We ran optB88-vdW on Nb2V2B3 in C2/m and found that its near-Fermi-level density of states (DOS, window half-width ≈ 0.2 eV) is 0.470 states/eV per atom.